{"formula": "tetragonal ScTiCu4ZnAl", "sg": "P4/mmm, no. 123", "xc": "rMS-RPBEl", "calculated Eg [eV]": 0.0}
{"formula": "triclinic NiNbVO6", "sg": "P1, no. 1", "xc": "PBEsol", "magnetic moment [μB per atom]": 0.2}
{"formula": "tetragonal bismuth niobate", "sg": "I4_1/a, no. 88", "xc": "PBEsol", "remark": "doubtful: the cell is unstable against strain in DFT", "single-crystal elastic constant C11 [GPa]": 196.5, "single-crystal elastic constant C12 [GPa]": 136.2, "single-crystal elastic constant C13 [GPa]": 72.62, "single-crystal elastic constant C33 [GPa]": 163.2, "single-crystal elastic constant C44 [GPa]": 25.75}
{"formula": "trigonal ordered WSe1.25Te0.75", "sg": "P3m1, no. 156", "case": "+3% uniaxial deformation along [1-100]", "xc": "HSE06", "calculated Eg [eV]": 0.6}